the gas-phase protolysis Co(CH2CHCH2)(CO)3 + HCOOH → Co(HCOO)(CO)3 + CH3CHCH2; transition-state theory with Eckart tunneling on ωB97M-V//ωB97X-D3(BJ) (remark: this method missed its lab check on rates; needs a change of spin, so may be far slower); log10 of the high-pressure-limit rate constant (cm³ molecule⁻¹ s⁻¹) for the triplet pathway at 100 °C -21.7; log10 of the high-pressure-limit rate constant (cm³ molecule⁻¹ s⁻¹) for the triplet pathway at 200 °C -19.8; log10 of the high-pressure-limit rate constant (cm³ molecule⁻¹ s⁻¹) for the triplet pathway at 300 °C -18.5; log10 of the high-pressure-limit rate constant (cm³ molecule⁻¹ s⁻¹) for the triplet pathway at 400 °C -17.6
gas-phase reaction Ru(C6H6) + Si(OH)4 → RuH(OSi(OH)3)(C6H6), second reactant: a molecular model of a silanol, in a model with no Si-H; surface modeled: silica; transition-state theory with Eckart tunneling on r²SCAN-D4//ωB97X-D3(BJ) (ωB97X-V for some structures) (remark: not checked against measurements; another of the model's groups binds in the highest saddle, which may lie too low; needs a change of spin, so may be far slower; overstated, as the saddle lies below the reactants); decadic logarithm of the infinite-pressure rate coefficient in cm³ s⁻¹ molecule⁻¹ for the singlet route at 100 °C -9.7; decadic logarithm of the infinite-pressure rate coefficient in cm³ s⁻¹ molecule⁻¹ for the singlet route at 200 °C -10.7; decadic logarithm of the infinite-pressure rate coefficient in cm³ s⁻¹ molecule⁻¹ for the singlet route at 300 °C -11.5; decadic logarithm of the infinite-pressure rate coefficient in cm³ s⁻¹ molecule⁻¹ for the singlet route at 400 °C -12.1
the gas-phase protolysis GeH4 + CH3OH → GeH3OCH3 + H2; transition-state theory with Eckart tunneling on r²SCAN-D4//ωB97X-D3(BJ) (remark: the same calculation in ωB97M-V missed its lab check on rates); log₁₀ of the second-order rate constant (cm³ molecule⁻¹ s⁻¹) in the infinite-pressure limit at 100 °C -34.6; log₁₀ of the second-order rate constant (cm³ molecule⁻¹ s⁻¹) in the infinite-pressure limit at 200 °C -30.0; log₁₀ of the second-order rate constant (cm³ molecule⁻¹ s⁻¹) in the infinite-pressure limit at 300 °C -27.0; log₁₀ of the second-order rate constant (cm³ molecule⁻¹ s⁻¹) in the infinite-pressure limit at 400 °C -24.8
gas-phase abstraction Ru(C6H6)(chd) + OH → Ru(cyclo[CH2CHCHCHCHCH])(C6H6) + H2O, chd: 1,3-cyclohexadiene; transition-state theory with Eckart tunneling on ωB97M-V//ωB97X-D3(BJ) (remark: not checked against measurements; in ωB97M-V at 300 °C it's limited by collisions, so only an upper bound; part of the path wasn't followed, so the barrier may be higher; overstated, as the saddle lies below the reactants); log₁₀ of the second-order rate constant (cm³ molecule⁻¹ s⁻¹) in the infinite-pressure limit at 100 °C -9.3; log₁₀ of the second-order rate constant (cm³ molecule⁻¹ s⁻¹) in the infinite-pressure limit at 200 °C -9.2; log₁₀ of the second-order rate constant (cm³ molecule⁻¹ s⁻¹) in the infinite-pressure limit at 300 °C -9.3; log₁₀ of the second-order rate constant (cm³ molecule⁻¹ s⁻¹) in the infinite-pressure limit at 400 °C -9.6
gas-phase abstraction Ni(EtCp)2 + OH → Ni(cyclo[C(CHCH3)CHCHCHCH])(EtCp) + H2O; transition-state theory with Eckart tunneling on PW6B95-D3(BJ)//ωB97X-D3(BJ) (remark: not checked against measurements; overstated, as the saddle lies below the reactants); log₁₀ of the second-order rate constant (cm³ molecule⁻¹ s⁻¹) in the infinite-pressure limit at 100 °C -11.5; log₁₀ of the second-order rate constant (cm³ molecule⁻¹ s⁻¹) in the infinite-pressure limit at 200 °C -12.1; log₁₀ of the second-order rate constant (cm³ molecule⁻¹ s⁻¹) in the infinite-pressure limit at 300 °C -12.4; log₁₀ of the second-order rate constant (cm³ molecule⁻¹ s⁻¹) in the infinite-pressure limit at 400 °C -12.6
gas-phase reaction SiCl(CH3)3 + SiH(OSiH3)3 → Si(CH3)3(Si(OSiH3)3) + HCl, second reactant: a molecular model of a hydride; surface modeled: silica; transition-state theory with Eckart tunneling on ωB97M-V//ωB97X-D3(BJ) (remark: not checked against measurements); log₁₀ of the second-order rate constant (cm³ molecule⁻¹ s⁻¹) in the infinite-pressure limit at 100 °C -47.2; log₁₀ of the second-order rate constant (cm³ molecule⁻¹ s⁻¹) in the infinite-pressure limit at 200 °C -40.3; log₁₀ of the second-order rate constant (cm³ molecule⁻¹ s⁻¹) in the infinite-pressure limit at 300 °C -35.8; log₁₀ of the second-order rate constant (cm³ molecule⁻¹ s⁻¹) in the infinite-pressure limit at 400 °C -32.6
gas-phase ligand-exchange reaction IrF6 + Al(CH3)3 → Ir(CH3)F5 + Al(CH3)2F; transition-state theory with Eckart tunneling on PW6B95-D3(BJ)//ωB97X-D3(BJ) (remark: not checked against measurements; in ωB97M-V at 300 °C it's limited by collisions, so only an upper bound; overstated, as the saddle lies below the reactants; the pair may be trapped as a complex; strong spin-orbit coupling is left out); log₁₀ of the second-order rate constant (cm³ molecule⁻¹ s⁻¹) in the infinite-pressure limit at 100 °C -9.5; log₁₀ of the second-order rate constant (cm³ molecule⁻¹ s⁻¹) in the infinite-pressure limit at 200 °C -9.5; log₁₀ of the second-order rate constant (cm³ molecule⁻¹ s⁻¹) in the infinite-pressure limit at 300 °C -9.4; log₁₀ of the second-order rate constant (cm³ molecule⁻¹ s⁻¹) in the infinite-pressure limit at 400 °C -9.4
gas-phase reaction Si(CH3)3(N(CH3)2) + Si(NH2)4 → Si(CH3)3(NHSi(NH2)3) + HN(CH3)2, second reactant: a molecular model of an amino group; surface modeled: silicon nitride; transition-state theory with Eckart tunneling on PW6B95-D3(BJ)//ωB97X-D3(BJ) (remark: not checked against measurements); log₁₀ of the second-order rate constant (cm³ molecule⁻¹ s⁻¹) in the infinite-pressure limit at 100 °C -34.3; log₁₀ of the second-order rate constant (cm³ molecule⁻¹ s⁻¹) in the infinite-pressure limit at 200 °C -30.5; log₁₀ of the second-order rate constant (cm³ molecule⁻¹ s⁻¹) in the infinite-pressure limit at 300 °C -28.0; log₁₀ of the second-order rate constant (cm³ molecule⁻¹ s⁻¹) in the infinite-pressure limit at 400 °C -26.2